At the r²SCAN+rVV10 level, Nb3Sr2Li2O10 [I4/mmm] shows a calculated energy band gap of 0.0 eV. At the HSE06 level, MnSr2Ge2OS6 [P-42_1m] shows a calculated energy band gap of 3.5 eV. Measurements on it find a band gap of 3.51 eV (tetragonal). At the r2SCAN level, Ru5Sc6 [Immm] shows an elongation of the Wulff polyhedron of 1.04, an ECS flatness of 1.04, a fraction of the Wulff shape covered by the predominant {hkl} family of 18 %, a mean surface energy of the equilibrium morphology of 1.752 J m-2, a ΔEf (5 nm particle) of -0.256 eV per atom and an equilibrium morphology sphericity of 0.96. According to HSE06, CdAg4Ge2S7 [Cc] has a net magnetization of 0.0 μB per atom. According to a search for surface states (r²SCAN), Ga2GeTe [I-42d] (remark: may differ on a face or cut of like energy) has a semilocal-DFT surface bandgap of 0.62 eV. According to PBEsol-1/2, n = 3 Ruddlesden–Popper Ti3Sr4O10 has an Eg^dir − Eg (PBEsol-1/2) of 0.36 eV. At the r2SCAN level, PdLu8Ge3O20 [P1] shows a density of 8.12 g/cm³, a formation energy ΔEcp relative to the most competing phases of 104 meV/atom and a cohesive energy of the solid of 6.28 eV per atom. According to GW (G0W0 from HSE06), Zn2CdSe2S [Cmc2_1] (start: HSE06) has a calculated energy band gap of 2.9 eV. According to HSE06, as a correction to r²SCAN+rVV10, the (010) CdCu2SiS4 surface [Pmn2_1] has an ionisation energy calculated with HSE06 of 5.89 eV and an EA (HSE06) of 3.50 eV. According to r²SCAN+rVV10, Ag3SeF2 [Immm] has a bulk modulus K of 78 GPa. According to G0W0 from r²SCAN, LiSbF6 [Fm-3m] has a calculated G₀W₀ quasiparticle band gap of 10.71 eV. At the HSEsol level, OsCd3Hg8Te8S4 [Cm] shows a V/N of 30 Å³/atom. At the r2SCAN level, ErCoSi2 [Cmcm] shows a bulk modulus K of 138 GPa. According to r2SCAN, Ni3SrSb2 [C2/m] has a mean formation energy of a set of vacancies of 0.92 eV. According to r2SCAN, Pd13S2 [P-1] has a bulk modulus K of 148 GPa. According to r2SCAN, Ga12BaO19 [P6_3mc] has a bulk modulus K of 186 GPa. At the r²SCAN+rVV10 level, the (130) Be4CdTe5 surface [I-4] shows a surface formation energy of 0.6 J m-2. At the r²SCAN+rVV10 level, Mn2NbS6 [R-3] shows a V/N of 19 Å³/atom. At the r2SCAN level, CoY3O6 [R-3] shows a bulk modulus K of 157 GPa. At the r2SCAN level, Al28MgO42 [P1] (spin-restricted) shows an E_f of -3.1 eV per atom. At the r²SCAN+U level, NiLi2O2 [P-3m1] shows a G of 83 GPa and a tensile modulus of 206 GPa. According to r²SCAN+rVV10, the (100) surface of Ta4Ru [I4/m] has a surface formation energy of 3.3 J m-2. At the r2SCAN level, Ga3Co2La3 [Cmcm] shows a calculated energy band gap of 0.0 eV. According to r2SCAN, a neutral lutetium vacancy (VLu) in ZrLu2O5 [C2/c] has a total magnetic moment change ΔM upon vacancy formation of 1 Bohr magnetons.